Calculated properties

* TiMo5Al2 (space group P-4m2): vdW-DF2 density of states N(E) averaged over approximately E_F ± 0.2 eV 0.615 states/eV per atom
* SnHgPb2S4 (space group #25): r2SCAN density of states N(E) averaged over approximately E_F ± 0.2 eV 0.107 states/eV per atom
* Nb5Te4 (space group #87), +2.25% shear deformation between [001] and [100]: PBEsol density of states N(E) averaged over approximately E_F ± 0.2 eV 0.586 states/eV per atom, strain energy 2.296 meV/atom, shear stress 1.539 GPa
* PtFe8 (space group #139), moments aligned ferromagnetically: r2SCAN density of states N(E) averaged over approximately E_F ± 0.2 eV 0.495 states/eV per atom, spin polarization near E_F -52.03 %, largest on-site spin moment 2.853 μ_B
* InYSTe (space group #166): optB88-vdW density of states N(E) averaged over approximately E_F ± 0.2 eV 0.080 states/eV per atom
* KS (space group #194), starting from the NiAs-type structure: optB88-vdW density of states N(E) averaged over approximately E_F ± 0.2 eV 1.192 states/eV per atom, mean Fermi velocity ⟨v_F⟩ 2.648 10⁵ m/s, ΔE (vs. P-62m phase) 487.4 meV/atom
* Al6CuNi3 (space group #156), +1.5% shear deformation between [1-100] and [0001]: SOGGA density of states N(E) averaged over approximately E_F ± 0.2 eV 0.236 states/eV per atom, strain energy 0.893 meV/atom, shear stress 1.391 GPa
* TaNb4MoC3 (space group Cm): revTPSS density of states N(E) averaged over approximately E_F ± 0.2 eV 0.385 states/eV per atom
* CoSr2O2Cl2 (space group #139): rev-vdW-DF2 density of states N(E) averaged over approximately E_F ± 0.2 eV 0.455 states/eV per atom, spin polarization near E_F -79.75 %, largest on-site spin moment 1.989 μ_B
* V7Ta (space group #139), +1.5% shear deformation between [001] and [100]: r²SCAN+SOC density of states N(E) averaged over approximately E_F ± 0.2 eV 1.666 states/eV per atom
* Ta3Hf3Si4 (space group #38), ε_[100] = +1%, uniaxial: OFR2 density of states N(E) averaged over approximately E_F ± 0.2 eV 0.300 states/eV per atom
* GaNiSc (space group #189), in the ScPdGa lattice: BEEF-vdW density of states N(E) averaged over approximately E_F ± 0.2 eV 0.784 states/eV per atom